Calculated properties

Crystal; Symmetry; Method; Result
CuNiSeTe; R3m, rhombohedral; AM05; "density of states within about 0.2 eV of the Fermi level 0.612 states/eV per atom; mean Fermi velocity 5.490 10⁵ m/s"
LuCu2InO4; P-3m1, trigonal; r²SCAN+D3(BJ); energy of formation -1.95 eV per atom